{"compound": "Si(111), with one H on each top Si atom, then modified (added H: 1.7 per nm²)", "system": "recoil ejection of SiH from the surface, kick along the outward normal to the group SiH as a whole, which has 3 Si-Si bonds to the surface and whose Si lies 1.50 Å below the highest atom, 1.15 nm² cell at 0 K, one trajectory after a recoil of 9.896 eV", "method": "r²SCAN molecular dynamics", "magnetic moment within the SiH's atomic spheres (at 97.69 fs) [μB]": 0.26}